Calculated properties

At the rev-vdW-DF2 level, monoclinic ordered Ti0.5Zr0.5Te2 (space group P2/m, no. 10) (-2.4% strain applied along the [010] axis) shows a mean atomic volume of 27.8 Å³/atom.
According to DFT-PBE, Li2BiNbO6 (space group R3) (-1% biaxial strain in the (10-10) plane) has a total energy per atom referenced to zero strain of 1.914 meV atom⁻¹ and a mean biaxial stress (tension positive) of -2.358 GPa.
According to DFT-PBE, orthorhombic ordered Ta0.5Nb0.5Si0.5Ge0.5 (space group Pmm2, no. 25) has a formation energy from the elements of -0.24 eV/atom.
According to DFT-PBE, rhombohedral Ta-Nb-Ni compound Ta4Nb2Ni7 (space group R-3m, no. 166) has a maximum site-projected spin moment of 0.000 Bohr magnetons.
At the DFT-PBE level, a sheet of BiSb5Te9 shows a valence band maximum below the vacuum level of 5.07 eV.
At the DFT-PBE level, a sheet of cobalt chloride (in-plane uniaxial ε = +1%, ⊥ shortest lattice translation) shows a maximum site-projected spin moment of 2.468 Bohr magnetons, a total energy per atom referenced to zero strain of 0.066 meV atom⁻¹ and a uniaxial stress (tension positive) of 0.334 N/m.
At the rev-vdW-DF2 level, trigonal Ge2Sc2S5 (space group P-3m1, no. 164) shows a mean atomic volume of 20.7 Å³/atom.
At the DFT-PBE level, BaSrHf2O6 (space group Cmmm) (remark: doubtful: it includes the strain energy of another functional's geometry) shows a formation energy from the elements of -3.42 eV/atom.
According to vdW-DF-cx, a sheet of MoSTe (remark: doubtful) has a CBM depth below vacuum of 3.36 eV.
At the MACE-MPA-0 (machine-learned potential) level, Cu2InScO4 (space group P-3m1) shows a VRH shear modulus G of 36.16 GPa, a Hill-averaged Young's modulus of 98.80 GPa, an elastic stiffness coefficient c11 of 175.5 GPa, an elastic stiffness coefficient c12 of 71.13 GPa, an elastic stiffness coefficient c13 of 86.01 GPa and an elastic stiffness coefficient c33 of 316.1 GPa.
According to PET-OMAD-S (machine-learned potential), rhombohedral Zr-Rh-Al-Bi compound Zr2Rh4AlBi (space group R-3m, no. 166) has a formation energy from the elements of -0.76 eV/atom.
According to DFT-PBE, orthorhombic Ta3Ge4Si2 (space group C222, no. 21) (+2% strain applied along the [001] axis) has a theoretical VBM–CBM gap of 0.00 eV.